Computed values

YMg2Sr(110) slab (space group P4/mmm, No. 123), d_slab = 5.6 Å by LDA (remark: doubtful: it includes the strain energy of another functional's geometry) => γ_surf 0.71 J/m²
IrCoAl2 (space group P4/mmm), (110) surface, 8.3 Å film by PBEsol => γ_surf 2.32 J/m²